Simulation summary

Calculations on the reaction AlH2(N(CH3)2)* → AlH(N(CH3)2)* + H* on W(110) with rev-vdW-DF2 (remark: this method missed its lab check) yield an activation barrier relative to the adsorbed reactant of 0.04 eV and an energy of the activated complex relative to the reactant in the gas phase of -3.40 eV. With optB88-vdW//rev-vdW-DF2, we obtain for SiIN(C(CH3)(NCH3))(CH3)_ad → Me-amd_ad + SiI_ad at the (100) surface of Ni2Si (δ phase, Ni-terminated, b < a < c) (Me-amd: N,N'-dimethylacetamidinate) (remark: the same calculation in rev-vdW-DF2 missed its lab check; an adsorbate has partly split) an activation barrier relative to the adsorbed reactant of 0.71 eV.